We ran transition-state theory on r²SCAN+rVV10 on MoCl5 adsorbed on a full inhibitor layer of butanoic acid (bound by nPrCOOH + NH2* → C4H7O2* + NH3; 4.3 per nm²) on amorphous Si$_{3}$N$_{4}$ with surface densities of 4.3 NH$_{2}$ and 4.3 NH per nm² (surface cell area 1.16 nm²) (remark: not checked against measurements; its electronic state is in doubt; one patch of a glass that a learned potential made; the slab has a lower form; with estimated vibrations) and found that its Arrhenius activation energy of molecular desorption at 400 °C is 0.52 eV, its log10 of the pre-exponential factor for molecular desorption in s⁻¹ at 400 °C is 16.5, its log10 of the molecular desorption rate constant in s⁻¹ at 250 °C is 11.5 and its log10 of the molecular desorption rate constant in s⁻¹ at 400 °C is 12.7.
When tetrakis(dimethylamido)hafnium adsorbed on a full inhibitor layer of butanoic acid (bound by nPrCOOH + OH* → C4H7O2* + H2O; 3.4 per nm²) on amorphous SiO$_{2}$ surface with an OH density of 4.1 nm⁻² (surface cell area 1.45 nm²) is calculated with transition-state theory on HSE06-D3(BJ)//r²SCAN+rVV10 (remark: not checked against measurements; one patch of a glass that a learned potential made; the slab has a lower form; with estimated vibrations), the Arrhenius activation energy of molecular desorption at 250 °C is 0.72 eV, the log10 of the molecular desorption rate constant in s⁻¹ at 150 °C is 10.4 and the log10 of the molecular desorption rate constant in s⁻¹ at 250 °C is 12.1.
When hexafluoroacetylacetone (enol) adsorbed on amorphous HfO$_{2}$ surface with an OH density of 6.7 nm⁻² (surface cell area 1.19 nm²) is calculated with transition-state theory on r²SCAN+rVV10 (remark: not checked against measurements; one patch of a glass that a learned potential made), the Arrhenius activation energy of molecular desorption at 250 °C is 1.08 eV, the log10 of the pre-exponential factor for molecular desorption in s⁻¹ at 250 °C is 18.1, the log10 of the molecular desorption rate constant in s⁻¹ at 150 °C is 5.1, the log10 of the molecular desorption rate constant in s⁻¹ at 250 °C is 7.6, the log10 of the molecular desorption rate constant in s⁻¹ at 350 °C is 9.3 and the log10 of the molecular desorption rate constant in s⁻¹ at 450 °C is 10.4.
We ran transition-state theory on optB88-vdW//r²SCAN+rVV10 on tricarbonyl(trimethylenemethane)ruthenium adsorbed on a full inhibitor layer of isopropanol (bound by iPrOH → C3H7O* + ½ H2; 3.8 per nm²), less one molecule per cell, on bare Ru(0001) (1.57 nm² cell) (remark: not checked against measurements; the inhibitors move aside, over an unknown barrier; with estimated vibrations) and found that its Arrhenius activation energy of molecular desorption at 250 °C is 2.51 eV, its log10 of the molecular desorption rate constant in s⁻¹ at 150 °C is -11.7, its log10 of the molecular desorption rate constant in s⁻¹ at 250 °C is -6.0 and its log10 of the molecular desorption rate constant in s⁻¹ at 350 °C is -2.1.